decomposition Al(CH$_{3}$)$_{2}$* → Al(CH$_{3}$)* + CH$_{3}$* on θ-CuAl$_{2}$(101) with Al/Cu termination by RPBE//rev-vdW-DF2 → activation barrier from the adsorbed reactant 0.63 eV
SiF$_{3}$N(CH$_{3}$)$_{2}$(ads) → N(CH$_{3}$)$_{2}$(ads) + SiF$_{3}$(ads) on ZrSi$_{2}$(021) (Si termination, axis order c < a < b) by RPBE//rev-vdW-DF2 (remark: DFT didn't follow the whole path; the reactant is unbound in this method, so this means little) → activation barrier from the adsorbed reactant 1.03 eV